monoclinic HfO2
functional: G0W0@r²SCAN
calculated difference between the direct and fundamental G0W0 band gaps without excitonic effects: 0.08 eV

InGaTeO6 (space group P42nm)
functional: G0W0@r²SCAN
calculated difference between the direct and fundamental G0W0 band gaps without excitonic effects: 0.00 eV